compound, space group, system, theory, remark, A_iso(¹⁷⁷Hf) [MHz], axial hyperfine constant b of hafnium-177 with A∥ = a + 2b [MHz]
monoclinic HfO2, P21/c, "Ti on Hf's site next to a vacancy of O, charge -1, spin 1/2, on the O site with 3 Hf at a mean 2.08 Å, about C1 symmetry, nucleus: Hf with 7 O at 2.05 to 2.24 Å, 3.55 Å from the atom with the most spin", DD-PBE0 on HSE06 geometries, hardly checked against measurements for such a metal; the isotropic part lacks core polarization, 7.14, -0.26